DFT results

Formula; Case; Functional; Remark; Result
clean TiN(100) surface with an adsorbed Ag_6 cluster; lowest form found, unreacted with the surface; r2SCAN+rVV10; "this method missed its lab check; a larger cell may hold a lower, longer shape"; "energy gain per atom on clustering of isolated adatoms (positive if clustering is favorable) 0.68 eV; energy required to detach a single atom from the cluster onto the bare surface as an isolated adatom 1.03 eV; energy per atom relative to the bulk metal 0.92 eV; binding energy per atom relative to free atoms (positive = bound) 2.25 eV; fragmentation energy into adsorbed clusters of 4 and 2 atoms 1.48 eV; fragmentation energy into adsorbed clusters of 3 and 3 atoms 1.59 eV"
Ru_6 on monolayer h-BN; lowest form found, unreacted with the surface; rev-vdW-DF2; the same calculation in r2SCAN+rVV10 missed its lab check; "energy gain per atom on clustering of isolated adatoms (positive if clustering is favorable) 3.00 eV; energy required to detach a single atom from the cluster onto the bare surface as an isolated adatom 4.07 eV; energy per atom relative to the bulk metal 2.97 eV; binding energy per atom relative to free atoms (positive = bound) 4.19 eV; fragmentation energy into adsorbed clusters of 4 and 2 atoms 6.17 eV; fragmentation energy into adsorbed clusters of 3 and 3 atoms 6.59 eV"
Sn_6 cluster supported on a WSe₂ monolayer; lowest form found, unreacted with the surface; HSE06+D3(BJ)//r2SCAN+rVV10; the same calculation in r2SCAN+rVV10 missed its lab check; "energy gain per atom on clustering of isolated adatoms (positive if clustering is favorable) 1.67 eV; binding energy per atom relative to free atoms (positive = bound) 2.87 eV; fragmentation energy into adsorbed clusters of 4 and 2 atoms 2.44 eV"
a 6-atom In cluster on α-cristobalite SiO2(101) with 4.9 F per nm²; lowest form found, unreacted with the surface; HSE06+D3(BJ)//r2SCAN+rVV10; the same calculation in r2SCAN+rVV10 missed its lab check; "energy gain per atom on clustering of isolated adatoms (positive if clustering is favorable) 1.22 eV; binding energy per atom relative to free atoms (positive = bound) 1.63 eV; fragmentation energy into adsorbed clusters of 4 and 2 atoms 2.24 eV"
a 3-atom Sn cluster on Ru(0001); lowest form found, unreacted with the surface; r2SCAN+rVV10; "this method missed its lab check; the program warned about an electronic state"; "energy gain per atom on clustering of isolated adatoms (positive if clustering is favorable) 0.14 eV; energy required to detach a single atom from the cluster onto the bare surface as an isolated adatom 0.26 eV; binding energy per atom relative to free atoms (positive = bound) 4.84 eV"
Pt5/Ag(111); lowest form found, unreacted with the surface; r2SCAN+rVV10; "this method missed its lab check; a larger cell may hold a lower, longer shape; rests on an intact structure that is metastable against reacting with the surface"; "energy gain per atom on clustering of isolated adatoms (positive if clustering is favorable) 0.84 eV; energy required to detach a single atom from the cluster onto the bare surface as an isolated adatom 1.36 eV; energy per atom relative to the bulk metal 1.22 eV; binding energy per atom relative to free atoms (positive = bound) 4.89 eV; fragmentation energy into adsorbed clusters of 3 and 2 atoms 1.71 eV"
Ag_2 on bare Ge(100)-p(2×2) featuring buckled surface dimers, no passivation; lowest form found, unreacted with the surface; rev-vdW-DF2; "the same calculation in r2SCAN+rVV10 missed its lab check; may include a change of the surface itself"; "energy gain per atom on clustering of isolated adatoms (positive if clustering is favorable) 0.30 eV; energy required to detach a single atom from the cluster onto the bare surface as an isolated adatom 0.60 eV"
a 2-atom Al cluster on a free monolayer of MoS2, with one top S in 16 missing; lowest form found, unreacted with the surface; HSE06+D3(BJ)//r2SCAN+rVV10; "the same calculation in r2SCAN+rVV10 missed its lab check; each separated part has a vacancy of its own; the flat form isn't level"; "energy gain per atom on clustering of isolated adatoms (positive if clustering is favorable) 0.03 eV; energy required to detach a single atom from the cluster onto the bare surface as an isolated adatom 0.06 eV"
Ti2/Ir(111); lowest form found, unreacted with the surface; RPBE; the same calculation in r2SCAN+rVV10 missed its lab check; "energy gain per atom on clustering of isolated adatoms (positive if clustering is favorable) -0.20 eV; energy required to detach a single atom from the cluster onto the bare surface as an isolated adatom -0.41 eV; energy per atom relative to the bulk metal -1.08 eV; binding energy per atom relative to free atoms (positive = bound) 5.89 eV"
3-atom W cluster on chlorinated monoclinic HfO2(-111), with 2.3 terminal Cl and 6.9 bridging Cl per nm²; lowest form found, including any reaction with the surface; rev-vdW-DF2; "the same calculation in r2SCAN+rVV10 missed its lab check; may include a change of the surface itself; it reacts with the surface, and a lower structure may well be missing"; energy gain per atom on clustering of isolated adatoms (positive if clustering is favorable) 1.35 eV
a 5-atom Rh cluster on Mo(110); lowest form found, unreacted with the surface; PBEsol; the same calculation in r2SCAN+rVV10 missed its lab check; "energy gain per atom on clustering of isolated adatoms (positive if clustering is favorable) 0.21 eV; energy required to detach a single atom from the cluster onto the bare surface as an isolated adatom 0.33 eV; energy per atom relative to the bulk metal -0.32 eV; binding energy per atom relative to free atoms (positive = bound) 6.99 eV; fragmentation energy into adsorbed clusters of 3 and 2 atoms 0.52 eV"
supported Ru_3 cluster on 1L HfS₂ (1T polytype); lowest form found, unreacted with the surface; PBEsol; "the same calculation in r2SCAN+rVV10 missed its lab check; a much lower form may have been missed; rests on an intact structure that is metastable against reacting with the surface"; "energy gain per atom on clustering of isolated adatoms (positive if clustering is favorable) 0.39 eV; energy required to detach a single atom from the cluster onto the bare surface as an isolated adatom 1.40 eV; energy per atom relative to the bulk metal 1.68 eV; binding energy per atom relative to free atoms (positive = bound) 6.09 eV"
In3/Al(111); lowest form found, unreacted with the surface; PBEsol; the same calculation in r2SCAN+rVV10 missed its lab check; "energy gain per atom on clustering of isolated adatoms (positive if clustering is favorable) 0.17 eV; energy required to detach a single atom from the cluster onto the bare surface as an isolated adatom 0.31 eV; binding energy per atom relative to free atoms (positive = bound) 2.68 eV"
Bi2/Cu(111); lowest form found, unreacted with the surface; RPBE; the same calculation in r2SCAN+rVV10 missed its lab check; "energy gain per atom on clustering of isolated adatoms (positive if clustering is favorable) 0.13 eV; energy required to detach a single atom from the cluster onto the bare surface as an isolated adatom 0.26 eV; binding energy per atom relative to free atoms (positive = bound) 2.50 eV"
a 4-atom Sb cluster on bare cubic TaN(100), distorted; lowest form found, unreacted with the surface; PBEsol; "the same calculation in r2SCAN+rVV10 missed its lab check; a soft, vacancy-free slab, unlike the real crystal"; "energy gain per atom on clustering of isolated adatoms (positive if clustering is favorable) 0.38 eV; energy required to detach a single atom from the cluster onto the bare surface as an isolated adatom 0.64 eV; binding energy per atom relative to free atoms (positive = bound) 3.63 eV; fragmentation energy into adsorbed clusters of 2 and 2 atoms 0.60 eV"
clean InP(110) surface with an adsorbed W_3 cluster; lowest form found, including any reaction with the surface; PBEsol; "the same calculation in r2SCAN+rVV10 missed its lab check; may include a change of the surface itself; an atom lies within the surface; it reacts with the surface, and a lower structure may well be missing"; "energy gain per atom on clustering of isolated adatoms (positive if clustering is favorable) 0.92 eV; energy per atom relative to the bulk metal 1.90 eV; binding energy per atom relative to free atoms (positive = bound) 7.24 eV"
a 6-atom Zn cluster on bare α-Al2O3(0001); lowest form found, unreacted with the surface; r2SCAN+rVV10; "this method missed its lab check; the flat form isn't level"; "energy gain per atom on clustering of isolated adatoms (positive if clustering is favorable) 0.76 eV; energy required to detach a single atom from the cluster onto the bare surface as an isolated adatom 1.53 eV; energy per atom relative to the bulk metal 0.55 eV; binding energy per atom relative to free atoms (positive = bound) 1.14 eV; fragmentation energy into adsorbed clusters of 4 and 2 atoms 2.11 eV; fragmentation energy into adsorbed clusters of 3 and 3 atoms 2.35 eV"
clean GaN(10-10) surface with an adsorbed In_3 cluster; lowest form found, unreacted with the surface; rev-vdW-DF2; the same calculation in r2SCAN+rVV10 missed its lab check; "energy gain per atom on clustering of isolated adatoms (positive if clustering is favorable) 0.22 eV; energy required to detach a single atom from the cluster onto the bare surface as an isolated adatom 0.52 eV; binding energy per atom relative to free atoms (positive = bound) 2.37 eV"
a 3-atom Rh cluster on graphene; lowest form found, unreacted with the surface; rev-vdW-DF2; the same calculation in r2SCAN+rVV10 missed its lab check; "energy gain per atom on clustering of isolated adatoms (positive if clustering is favorable) 1.03 eV; energy required to detach a single atom from the cluster onto the bare surface as an isolated adatom 1.83 eV; energy per atom relative to the bulk metal 3.19 eV; binding energy per atom relative to free atoms (positive = bound) 2.92 eV"
clean TiC(100) surface with an adsorbed Ti_4 cluster; lowest form found, unreacted with the surface; RPBE; "the same calculation in r2SCAN+rVV10 missed its lab check; rests on an intact structure that is metastable against reacting with the surface"; "energy gain per atom on clustering of isolated adatoms (positive if clustering is favorable) 0.49 eV; energy per atom relative to the bulk metal 0.76 eV; binding energy per atom relative to free atoms (positive = bound) 4.05 eV; fragmentation energy into adsorbed clusters of 2 and 2 atoms 0.92 eV"
supported Co_4 cluster on 1L PtSe₂ (1T polytype); lowest form found, unreacted with the surface; PBEsol; "the same calculation in r2SCAN+rVV10 missed its lab check; rests on an intact structure that is metastable against reacting with the surface; a cluster reacted with the surface in this method; the heaped form may be barely stable, or a saddle; the flat form isn't level"; "energy gain per atom on clustering of isolated adatoms (positive if clustering is favorable) 0.65 eV; energy per atom relative to the bulk metal 2.10 eV; binding energy per atom relative to free atoms (positive = bound) 3.72 eV; fragmentation energy into adsorbed clusters of 2 and 2 atoms 2.02 eV"
a 6-atom Ti cluster on Ta(110); lowest form found, unreacted with the surface; RPBE; the same calculation in r2SCAN+rVV10 missed its lab check; "energy gain per atom on clustering of isolated adatoms (positive if clustering is favorable) 0.37 eV; energy required to detach a single atom from the cluster onto the bare surface as an isolated adatom 0.32 eV; energy per atom relative to the bulk metal 0.02 eV; binding energy per atom relative to free atoms (positive = bound) 4.80 eV; fragmentation energy into adsorbed clusters of 4 and 2 atoms 0.48 eV; fragmentation energy into adsorbed clusters of 3 and 3 atoms 0.44 eV"
a 3-atom Cu cluster on Pt(111); lowest form found, unreacted with the surface; r2SCAN+rVV10; "this method missed its lab check; the program warned about an electronic state"; "energy gain per atom on clustering of isolated adatoms (positive if clustering is favorable) 0.16 eV; energy required to detach a single atom from the cluster onto the bare surface as an isolated adatom 0.38 eV; energy per atom relative to the bulk metal 0.25 eV; binding energy per atom relative to free atoms (positive = bound) 3.89 eV"
clean MgO(100) surface with an adsorbed Ir_2 cluster; lowest form found, unreacted with the surface; r2SCAN+rVV10; this method missed its lab check; "energy gain per atom on clustering of isolated adatoms (positive if clustering is favorable) 1.24 eV; energy required to detach a single atom from the cluster onto the bare surface as an isolated adatom 2.49 eV; energy per atom relative to the bulk metal 4.25 eV; binding energy per atom relative to free atoms (positive = bound) 3.33 eV"
6-atom Cu cluster on bare hexagonal La2O3(0001); lowest form found, unreacted with the surface; r2SCAN+rVV10; this method missed its lab check; "energy gain per atom on clustering of isolated adatoms (positive if clustering is favorable) 1.42 eV; energy required to detach a single atom from the cluster onto the bare surface as an isolated adatom 2.04 eV; energy per atom relative to the bulk metal 1.32 eV; binding energy per atom relative to free atoms (positive = bound) 2.82 eV; fragmentation energy into adsorbed clusters of 4 and 2 atoms 2.01 eV; fragmentation energy into adsorbed clusters of 3 and 3 atoms 2.54 eV"
a 5-atom Rh cluster on β-Si3N4(10-10) with 4.5 NH2 and 4.5 NH per nm²; lowest form found, unreacted with the surface; PBEsol; "the same calculation in r2SCAN+rVV10 missed its lab check; an atom lies within the surface; may include a change of the surface itself"; "energy gain per atom on clustering of isolated adatoms (positive if clustering is favorable) 1.35 eV; energy required to detach a single atom from the cluster onto the bare surface as an isolated adatom 1.77 eV"
Ti_3 on bare β-Mo₂N-type tetragonal W₂N(001); lowest form found, unreacted with the surface; PBEsol; "the same calculation in r2SCAN+rVV10 missed its lab check; rests on an intact structure that is metastable against reacting with the surface; the surface is metastable, as it has a lower form"; "energy gain per atom on clustering of isolated adatoms (positive if clustering is favorable) 0.28 eV; energy required to detach a single atom from the cluster onto the bare surface as an isolated adatom 0.50 eV; energy per atom relative to the bulk metal 0.06 eV; binding energy per atom relative to free atoms (positive = bound) 5.76 eV"
2-atom Rh cluster on Si(100)-(2×1):Cl with one Cl on each dimer atom; lowest form found, including any reaction with the surface; PBEsol; "the same calculation in r2SCAN+rVV10 missed its lab check; an atom lies within the surface; it reacts with the surface, and a lower structure may well be missing"; "energy gain per atom on clustering of isolated adatoms (positive if clustering is favorable) 0.22 eV; energy per atom relative to the bulk metal 0.35 eV; binding energy per atom relative to free atoms (positive = bound) 6.33 eV"
Ir_6 cluster supported on a MoSe₂ monolayer; lowest form found, unreacted with the surface; HSE06+D3(BJ)//r2SCAN+rVV10; "the same calculation in r2SCAN+rVV10 missed its lab check; rests on an intact structure that is metastable against reacting with the surface"; "energy gain per atom on clustering of isolated adatoms (positive if clustering is favorable) 1.47 eV; fragmentation energy into adsorbed clusters of 4 and 2 atoms 3.40 eV"
clean ZrN(100) surface with an adsorbed Rh_2 cluster; lowest form found, unreacted with the surface; r2SCAN+rVV10; this method missed its lab check; "energy gain per atom on clustering of isolated adatoms (positive if clustering is favorable) 0.30 eV; energy required to detach a single atom from the cluster onto the bare surface as an isolated adatom 0.60 eV; energy per atom relative to the bulk metal 0.93 eV; binding energy per atom relative to free atoms (positive = bound) 4.86 eV"
a 4-atom Mo cluster on bare RuO2(110); lowest form found, unreacted with the surface; r2SCAN+rVV10; "this method missed its lab check; rests on an intact structure that is metastable against reacting with the surface; the slab's magnetism may be an artefact; the flat form isn't level"; "energy gain per atom on clustering of isolated adatoms (positive if clustering is favorable) 0.83 eV; energy required to detach a single atom from the cluster onto the bare surface as an isolated adatom 0.57 eV; energy per atom relative to the bulk metal 0.87 eV; binding energy per atom relative to free atoms (positive = bound) 5.12 eV"
Ru2/Co(0001); lowest form found, unreacted with the surface; RPBE; the same calculation in r2SCAN+rVV10 missed its lab check; "energy gain per atom on clustering of isolated adatoms (positive if clustering is favorable) 0.16 eV; energy required to detach a single atom from the cluster onto the bare surface as an isolated adatom 0.33 eV; energy per atom relative to the bulk metal 1.63 eV; binding energy per atom relative to free atoms (positive = bound) 4.35 eV"